Computed values

## gas-phase addition MoO2(acac)2 + BH3 → MoH(O)(BH2O)(acac)2, acac: acetylacetonate
ωB97M-V//ωB97X-D3(BJ) results
remark: not checked against measurements
TS enthalpy at 298 K relative to separated reactants (singlet pathway, step 2 of 2): -50.7 kJ mol⁻¹